DFT results

r2SCAN run on Ca₂NbO₃N in Cmc2₁, No. 36 finished: Eg (r2SCAN, no SOC) = 3.54 eV
r2SCAN+rVV10 run on Ba2IrBiN in P4/mmm finished: ρλ product along the least favorable axis = 146 ×10⁻¹⁶ Ω m²
HSE06 run on Ca₃Ta₃MoN₈ in R3̄m, No. 166 finished: calculated energy band gap = 0.0 eV
r2SCAN run on HfGe₂ in Fddd, No. 70 (remark: metallic, and in good metals electrons carry most of the heat) finished: electronic thermal conductivity from the Wiedemann–Franz law at 300 K = 50 W/(m K), B/G ratio = 1.40, P-wave velocity VP = 4.86 km s⁻¹, shear wave velocity = 2.94 km s⁻¹, Debye velocity = 3.25 km s⁻¹, Debye temp. = 373 K, glass limit of κ_lat = 0.88 W/(m K)
r2SCAN run on La₂AgAu₃Zn₄ in P4̄m2, No. 115 finished: electronic density of states at the Fermi level N(EF) = 0.68 per eV per atom
r2SCAN run on LaPt₃Zn₂ in P6/mmm, No. 191 finished: magnitude of e²qQ/h at the Zn site = 19.6 MHz, maximum zinc nuclear quadrupole resonance (NQR) frequency = 5.89 MHz
r2SCAN run on SrHfO₃ in P4/mbm, No. 127 finished: cell volume per atom = 14 A^3/atom
r2SCAN+rVV10 run on NH₄(C₂HO₄)(C₂H₂O₄)·2H₂O in P1̄, No. 2 finished: E above hull = 48 meV per atom, crystal binding energy relative to isolated atoms = 4.47 eV per atom, ρ = 1.78 g/cm3
r2SCAN run on La₂RhAuC in P4/mmm, No. 123 finished: cell volume per atom = 22 A^3/atom
r2SCAN run on Sr₂Au₃Zn₄Sn in P4̄m2, No. 115 finished: interband imaginary permittivity ε″ at 3 eV = 5.4, interband imaginary permittivity ε″ at 5 eV = 5.5
r2SCAN run on SrSi(BO₃)₂ in R3̄, No. 148 finished: B = 129 GPa
r2SCAN run on Ag₆BrF₇ in R3, No. 146 finished: conduction-band effective mass = 4.00 m₀
r2SCAN+rVV10 run on C₁₀H₁₅N₅O₄ in P2₁, No. 4 finished: B/G ratio = 2.43, P-wave velocity VP = 4.30 km s⁻¹, shear wave velocity = 2.22 km s⁻¹, Debye velocity = 2.48 km s⁻¹, Debye temp. = 367 K, glass limit of κ_lat = 1.2 W/(m K)
r2SCAN run on La₄Si₂Sb in I4̄2d, No. 122 finished: Re εr at 633 nm wavelength = 5.3, imaginary part of the dielectric function at 633 nm = 13
r2SCAN run on ZrNi₂Ir in P4/mmm, No. 123 finished: average Zr Bader charge = 1.70 e, average Ni Bader charge = -0.27 e, average Ir Bader charge = -1.15 e
r2SCAN+rVV10 shifted to the HSE06 gap run on Tl₂AgUSe₄ in P2/m, No. 10 finished: long-wavelength refractive index = 3.36, high-frequency dielectric constant ε∞ = 11.3, refractive index at 589 nm = 3.73, double refraction at long wavelengths = 0.496, optical birefringence at 589 nm = 0.792, E_onset (direct absorption, α = 1/μm) = 0.98 eV
r2SCAN run on Mg₃Sn₅ in Cmmm, No. 65 finished: Drude plasma energy ħΩ_p = 6.99 eV, vF,rms = 10.4 ×10⁵ m/s, bulk resistivity × electron mean free path = 11.3 ×10⁻¹⁶ Ω m², minimum plasma frequency = 6.30 eV, plasma frequency along the direction where it is highest = 7.41 eV, ρλ product along the best axis = 10.2 ×10⁻¹⁶ Ω m²
r2SCAN run on BaPd₄Al₈ in I4/mmm, No. 139 finished: average Ba Bader charge = 1.04 e, average Pd Bader charge = -1.94 e, average Al Bader charge = 0.84 e
r2SCAN+U+rVV10 run on Fe(CF3SO3)2·6H2O in P-1 finished: cell volume per atom = 10 A^3/atom
r2SCAN+rVV10 run on SrSn₂P₂ in R3̄m, No. 166 finished: interband imaginary permittivity ε″ at 3 eV = 21, interband imaginary permittivity ε″ at 5 eV = 10
r2SCAN+rVV10 run on Y₅Sb₄ in P6₃/mcm, No. 193 finished: cell volume per atom = 27 A^3/atom
r2SCAN+U run on GaCrV2O6 in R3 finished: band-gap shift per unit pressure = -7.8 meV/GPa, calculated derivative of the band gap with respect to ln V = 1.77 eV, calculated direct-gap volume deformation potential aV = 1.75 eV, normalized volume derivative of the magnetic moment, (V/M)(dM/dV) = 0.25, B = 228 GPa
r2SCAN shifted to the HSE06 gap with spin–orbit coupling run on Ag₃IrF₆ in P2₁/c, No. 14 finished: calculated offset of the absorption onset above the band gap = 0.08 eV, E_onset (direct absorption, α = 10/μm) = 4.90 eV, direct-transition absorption coefficient α(589 nm) = 1.2 per μm, ideal solar cell efficiency η (thickness L = 0.5 μm, direct absorption) = 19.5 %
HSE06 run on C₃₀H₂₂Cl₂N₂O₄Pt in P1̄, No. 2 finished: calculated minimum vertical gap between the valence and conduction bands = 3.25 eV, bandgap calculated with spin–orbit coupling (SOC) = 3.05 eV, calculated spin-orbit-corrected direct band-gap energy = 3.05 eV
r2SCAN+rVV10 run on MnAs₂Se₄ in C2/m, No. 12 finished: cell volume per atom = 24 A^3/atom
r2SCAN run on LiSrAmTeO₆ in Pc, No. 7 finished: 5p-projected electron count per Te site in the occupied bands = 1.2, occupied Te 5p band centre relative to the VBM = -6.56 eV, 2p-projected electron count per O site in the occupied bands = 5.0, occupied O 2p band centre relative to the VBM = -3.59 eV
r2SCAN+U run on Ag2Mn3V3O12 in C2/c finished: C11 = 162 GPa, C12 = 66.1 GPa, C13 = 96.2 GPa, C22 = 118 GPa, C23 = 97.2 GPa, C33 = 186 GPa
r2SCAN run on leucophanite (NaCaBeSi₂O₆F) finished: conduction-band effective mass = 0.51 m₀
r2SCAN run on IrSb₃ in Im3̄, No. 204 finished: 5d-projected electron count per Ir site in the occupied bands = 8.1, occupied Ir 5d band centre relative to the VBM = -3.43 eV, 5s-projected electron count per Sb site in the occupied bands = 1.7, occupied Sb 5s band centre relative to the VBM = -9.88 eV, 5p-projected electron count per Sb site in the occupied bands = 3.2, occupied Sb 5p band centre relative to the VBM = -3.65 eV
r2SCAN run on CaPtGe in P21/c finished: electronic density of states at the Fermi level N(EF) = 0.20 per eV per atom
r2SCAN run on Zr3N2 in R-3m finished: average Bader volume of Zr = 15.2 Å3, average Bader volume of N = 12.6 Å3
r2SCAN+rVV10 run on Ge₃Te₄ in R3̄m, No. 166 (remark: metallic, and in good metals electrons carry most of the heat) finished: charge-carrier thermal conductivity LσT at 300 K calculated with r²SCAN = 10 W/(m K), B/G ratio = 5.67, P-wave velocity VP = 2.71 km s⁻¹, shear wave velocity = 1.02 km s⁻¹, Debye velocity = 1.16 km s⁻¹, Debye temp. = 115 K, glass limit of κ_lat = 0.29 W/(m K)